Calculated properties

PBE0 gives cubic PbZrO3 in Pm-3m a calculated least direct gap of 4.15 eV, a density of 8.06 g/cm³ and an energy above competing phases of 98 meV/atom. Measurements on PbZrO3 (Pm-3m) find a density of 7.9826 g/cm³ (cubic perovskite, 520 K, X-ray density from lattice constant).
HSE06 predicts that LiZn2GaS4 in I-42m has a calculated least direct gap of 3.74 eV.
HSE06 gives Pb3SnTe4 in Cmmm a calculated least direct gap of 0.69 eV.
HSE06 gives sodium neodymium double tungstate in I-4 (remark: 4f levels left out) a calculated least direct gap of 5.71 eV and a calculated band gap with spin-orbit coupling of 5.56 eV.